{"formula": "monoclinic trizinc diborate", "xc": "DFT-r2SCAN", "density-of-states mass of the electrons [mₑ]": 0.44, "electron mass in the lightest direction [mₑ]": 0.43, "electron mass in the heaviest direction [mₑ]": 0.46, "electrons' distance to the next band at their edge [eV]": 1.68, "density-of-states mass of the holes [mₑ]": 5.18, "hole mass in the lightest direction [mₑ]": 2.32}